Calculated properties

| formula | symmetry | theory | result |
|---|---|---|---|
| C4H12Cl2FeO4 | P21/c, monoclinic | r²SCAN+rVV10 | bulk modulus 18 GPa |
| MgRhF6 | R-3 | DFT (r2SCAN) | calculated band gap 0.33 eV |
| YAl4 | Imma, orthorhombic | DFT (r2SCAN) | shear modulus 57.8 GPa; Young's modulus 140 GPa; Poisson ratio 0.21; density 3.47 g/cm³; hydrostatic bulk modulus 80.8 GPa; universal anisotropy index 0.13 |
| La6AsP2Te3 | C2/m, monoclinic | r²SCAN+rVV10 | elastic constant (C11) 152 GPa; elastic constant (C12) 22.5 GPa; elastic constant (C13) 29.3 GPa; elastic constant (C22) 116 GPa; elastic constant (C23) 64.3 GPa; elastic constant (C33) 109 GPa |
| ZrFeIr4Zn2 | P4/mmm, tetragonal | DFT (r2SCAN) | states at the Fermi level 0.20 per eV per atom |
| C8H12N12 | P21/c | r²SCAN+rVV10 shifted to the HSE06 gap | refractive index at 589 nm (nearly perpendicular to the ab plane) 1.69; refractive index at 589 nm (at 9° from a) 1.89; refractive index at 589 nm (along b) 2.07 |
| WCr3 | Cmcm | DFT (r2SCAN) | site moments (W) -0.70 μB |
| Ba2Pd | I41/amd, tetragonal | DFT (r2SCAN) | wavelength (dip in reflectance) 440 nm; reflectance (dip in reflectance) 26 % |